Ru(0001) surface with a 1/4 ML p(2×2) oxygen adlayer in hcp hollow sites, Ru atom (in C6H8Ru; bonded to 4 C, and to O and 3 Ru of the surface) of reacted (benzene)(1,3-cyclohexadiene)ruthenium (split into C6H8Ru (on O and Ru) and C6H6 (with no bond to the surface)), adsorbate coverage of 0.99 per nm² | r2SCAN on r2SCAN+rVV10 geometries (remark: other products may be lower) | ground-state Bader charge of Ru: 0.50 e | Bader charge on Ru in the core-hole state, including the charge of the hole: 0.18 e | increase in the adsorbate's Bader electron population with the core hole (an overestimate of the charge transfer): 1.04